Simulation summary

According to PET-MAD-S 1.6 (machine-learned potential), cubic Ca3 S4 Sr1 in Pm3̄m has a mixing enthalpy with respect to Fm3̄m SrS and Fm3̄m CaS of 24.07 meV/atom.